Computed values

compound; symmetry; theory; remark; median energy of the optical transitions [eV]
orthorhombic HfMgN₂; #43; PBEsol; doubtful: it relaxed to a cell whose proportions differ from the given one's by over 8%; 6.204
orthorhombic AlGa₄N₈ScY₂; #38; N12; -; 5.818